Calculated properties

N12 predicts that ordered In0.5Al0.5S0.25Te0.75 in P3m1 (+1% biaxial strain in the (0001) plane) has a calculated band gap of 0.50 eV.

LAK predicts that ordered Sn0.25Si0.75O2 in Immm (-2.25% uniaxial strain along [100]) has a m_e* of 0.37 mₑ.

DD-PBE0 predicts that LiNaGeTeO6 in R3 (on the lattice of NaLiTiTeO6) has a calculated minimum direct band gap of 6.308 eV and a median photon energy of the optical transitions of 12.96 eV.

DFT (PBEsol) gives CdZn3Se3Te in Imm2 a harmonic average of the effective mass of holes over crystal directions of 0.190 mₑ.